crystal	symmetry	functional	mean density of states in a window of roughly ±0.2 eV centred on E_F [states/eV per atom]
ordered LuZnAl2Si0.5Ge0.5	Amm2, #38	PBEsol+SOC	0.470